bare CoSi2(111), ending in a Si-Co-Si trilayer, surface Co atom (bonded to 6 Si, and to S of the adsorbate; level with the adsorbate-free surface's top heavy atom) beside reacted SF6 (split into F3S (on Co) and 3 × F (on Si)), coverage 0.91 per nm² by r2SCAN+rVV10 (remark: other products may be lower) -> Co-Si bond length (min) 2.34 Å, Co-Si bond length (max) 2.42 Å, substrate–adsorbate bond distance d(Co–S) 1.91 Å